wurtzite beryllia in P6_3mc, Nb-on-Be substitution by HSE06 -> emission linewidth at 300 K for electron capture by the +2 charge state 0.85 eV
Si3≡Si• dangling bond near the SiO2/Si(001) interface, model 3, 0.8 Å into the Si from interface 2, total charge 0, reaction: Si• + H2O → Si-OH + H by HSE06 (remark: one path at one site in one model; the bonds that change differ from those named; the released atom ends up bonded, not free; the products have a lower arrangement; not checked against measurements) -> relative energy of the final state (zero: separated neutral dangling bond and H2O gas molecule) 0.14 eV
TiSi2 in Cmcm, interstitial Ga by PBEsol on r²SCAN geometries (remark: not checked against measurements; it pushes an atom of Si off its site) -> E_sol(Ga) vs. bulk Ga 4.32 eV
rhombohedral antimony(III) telluride, Ni-on-Sb substitution by r²SCAN+rVV10 with HSE06 band edges (remark: an unsure finite-size correction; spin-orbit coupling matters here, and is left out; less sure for a partly filled d or f shell; a charge may not be stable; this method missed its lab check) -> E(-/3-) - E_VBM 0.42 eV, E_CBM - E(-/3-) 0.01 eV